Computed values

| Formula | Case | Functional | Remark | Initial-state chemical shift of the In 1s binding energy from its mean in the defect-free film [eV] | Initial-state In 1s core-level binding energy shift relative to the same atom in the defect-free structure [eV] |
|---|---|---|---|---|---|
| amorphous InGaZnO4 (cooled at 3 K/ps) | In atom (bonded to 6 O; 3.89 Å from the defect) at an O vacancy with one H 2.2 Å away (charge -1; as H on metal; the missing O was bonded to 2 Ga and 1 Zn; the metals nearest to the vacant site are Ga at 1.6 Å, Ga at 1.6 Å, Zn at 2.1 Å, Ga at 3.2 Å and Zn at 3.4 Å) | r2SCAN | not checked against measurements; a learned potential made the glass; metals trap two of the electrons, and in HSE06 such forms are almost never as stable as charge +1; without the cell's charged background, about 0.2 eV higher per unit of positive charge; with the core hole its sign may differ | -0.15 | -0.29 |
| amorphous indium-gallium oxide (2:1 In:Ga) | In atom (bonded to 4 O; 3.41 Å from the defect) at interstitial H (charge -1; as H on metal; nearest metals In at 1.7 Å, Ga at 2.6 Å, In at 2.8 Å, In at 3.0 Å and In at 3.4 Å) | r2SCAN | not checked against measurements; a learned potential made the glass; usually not the lowest form at this charge; includes a lasting rearrangement of the glass; without the cell's charged background, about 0.2 eV higher per unit of positive charge; with the core hole its sign may differ | 0.32 | 0.15 |
| amorphous In-Ga-Zn oxide (In:Ga:Zn = 10:1:1) | In atom (bonded to 6 O; 2.90 Å from the defect) at interstitial H (charge +1; as a hydroxyl; nearest metals In at 2.7 Å, In at 2.7 Å, In at 2.9 Å, Zn at 3.1 Å and In at 3.1 Å) | r2SCAN | not checked against measurements; a learned potential made the glass; without the cell's charged background, about 0.2 eV higher per unit of positive charge; with the core hole its sign may differ | -0.29 | 0.19 |
| amorphous oxide with a metal composition of In:Ga:Zn = 4:1:1 | In atom (bonded to 5 O; 3.59 Å from the defect) at an O vacancy with one H 2.9 Å away (charge -1; as H on metal; the missing O was bonded to 3 In and 1 Zn; the metals nearest to the vacant site are In at 1.9 Å, In at 2.1 Å, Zn at 2.2 Å, In at 2.2 Å and In at 3.6 Å) | r2SCAN | not checked against measurements; a learned potential made the glass; it may ionize in a larger cell; metals trap two of the electrons, and in HSE06 such forms are almost never as stable as charge +1; without the cell's charged background, about 0.2 eV higher per unit of positive charge; with the core hole its sign may differ | 0.24 | 0.16 |
| amorphous In-Ga oxide (In:Ga = 3:1) | In atom (bonded to 6 O; 3.27 Å from the defect) at interstitial H (charge -1; as a hydroxyl; nearest metals Ga at 2.7 Å, Ga at 2.7 Å, In at 2.8 Å, In at 2.8 Å and Ga at 3.2 Å) | r2SCAN | not checked against measurements; a learned potential made the glass; metals trap two of the electrons, and in HSE06 such forms are almost never as stable as charge +1; includes a lasting rearrangement of the glass; without the cell's charged background, about 0.2 eV higher per unit of positive charge; with the core hole its sign may differ | 0.10 | 0.06 |
| amorphous indium-gallium oxide (1:2 In:Ga) | In atom (bonded to 5 O; 2.52 Å from the defect) at an O vacancy holding two H (charge +2; as one H on metal and a hydroxyl; the missing O was bonded to 2 In and 1 Ga; nearest metals Ga at 1.9 Å, In at 2.7 Å, Ga at 3.0 Å, Ga at 3.2 Å and In at 3.4 Å) | r2SCAN | not checked against measurements; a learned potential made the glass; without the cell's charged background, about 0.2 eV higher per unit of positive charge; with the core hole its sign may differ | 0.35 | 0.53 |
| amorphous oxide with a metal composition of In:Ga:Zn = 1:2:1 | In atom (bonded to 6 O; to 5 O without the defect; 3.78 Å from the defect) at interstitial H (charge -1; as H on metal; nearest metals Zn at 1.6 Å, Ga at 1.8 Å, Ga at 2.6 Å, Ga at 3.2 Å and In at 3.2 Å) | r2SCAN | not checked against measurements; a learned potential made the glass; usually not the lowest form at this charge; includes a lasting rearrangement of the glass; without the cell's charged background, about 0.2 eV higher per unit of positive charge; with the core hole its sign may differ | -0.40 | -0.20 |
| amorphous indium-gallium oxide (1:1 In:Ga) | In atom (bonded to 6 O; 2.69 Å from the defect) at interstitial H (charge -1; as H on metal; nearest metals Ga at 1.6 Å, In at 2.0 Å, Ga at 2.7 Å, In at 2.7 Å and Ga at 3.3 Å) | r2SCAN | not checked against measurements; a learned potential made the glass; usually not the lowest form at this charge; without the cell's charged background, about 0.2 eV higher per unit of positive charge; with the core hole its sign may differ | 0.29 | 0.09 |
| amorphous indium-zinc oxide (2:1 In:Zn) | In atom (bonded to 5 O; 3.03 Å from the defect) at interstitial H (charge +1; as a hydroxyl; nearest metals In at 2.6 Å, In at 2.6 Å, In at 2.7 Å, Zn at 2.8 Å and Zn at 2.9 Å) | r2SCAN | not checked against measurements; a learned potential made the glass; without the cell's charged background, about 0.2 eV higher per unit of positive charge; with the core hole its sign may differ | 0.31 | 0.03 |
| amorphous oxide with a metal composition of In:Ga:Zn = 3:2:1 | In atom (bonded to 5 O; 3.13 Å from the defect) at interstitial H (charge +1; as a hydroxyl; nearest metals In at 2.5 Å, In at 2.5 Å, In at 2.6 Å, In at 3.1 Å and Ga at 3.3 Å) | r2SCAN | not checked against measurements; a learned potential made the glass; without the cell's charged background, about 0.2 eV higher per unit of positive charge; with the core hole its sign may differ | -0.02 | 0.11 |
| amorphous oxide with a metal composition of In:Ga:Zn = 2:3:1 | In atom (bonded to 6 O; 2.78 Å from the defect) at interstitial H (charge -1; as a hydroxyl; nearest metals Zn at 2.2 Å, In at 2.4 Å, In at 2.6 Å, In at 2.8 Å and Ga at 3.3 Å) | r2SCAN | not checked against measurements; a learned potential made the glass; metals trap two of the electrons, and in HSE06 such forms are almost never as stable as charge +1; without the cell's charged background, about 0.2 eV higher per unit of positive charge; with the core hole its sign may differ | 0.30 | 0.32 |
| amorphous indium-zinc oxide (5:1 In:Zn) | In atom (bonded to 4 O; 3.77 Å from the defect) at interstitial H (charge +1; as a hydroxyl; nearest metals Zn at 2.3 Å, In at 2.4 Å, In at 2.4 Å, In at 2.6 Å and In at 3.7 Å) | r2SCAN | not checked against measurements; a learned potential made the glass; without the cell's charged background, about 0.2 eV higher per unit of positive charge; with the core hole its sign may differ | 0.25 | 0.07 |